Computed values

HSE06 gives a (001) slab of ZrTiSn (about 8 Å thick (on the ordered crystal's own axes), with Ga for the outermost Sn) a net magnetization of 0.5 μ_B/atom. HISS predicts that KMnVF6 (11-20) [P312] (8.2 Å film) has a net magnetization of 0.8 μ_B/atom.